Calculated properties

Q: What does PET-MAD-S 1.6 (machine-learned potential) give for rhombohedral GeSeSnTe (R3̄m) (R3̄m ordering, 12% unlike pairs)?
A: The heat of formation is -0.19 eV atom⁻¹.

Q: What does r²SCAN give for trigonal Al₂Co₂Si (P3̄m1)?
A: The c33 is 323.5 GPa, the c44 is 119.2 GPa, the Poisson's ratio (Voigt–Reuss–Hill average) is 0.249, the longitudinal acoustic velocity (polycrystalline average) is 7.769 km/s, the transverse acoustic velocity vT in polycrystalline form is 4.493 km/s and the θD from the mean sound velocity is 637.0 K.

Task: estimate the PBE0 result for O3-NaCoO2 (R-3m).
Answer: theoretical bandgap energy 4.82 eV

Task: estimate the PBEsol+DMFT result for cubic perovskite NbO₃Sr (Pm3̄m) (under biaxial strain of +1.6% in the (111) plane, other dimensions fixed).
Answer: maximum PM-phase persistent d-shell moment 0.188 Bohr magnetons, instantaneous d-shell moment (maximum over sites) 1.497 Bohr magnetons and mass enhancement m*/m 1.241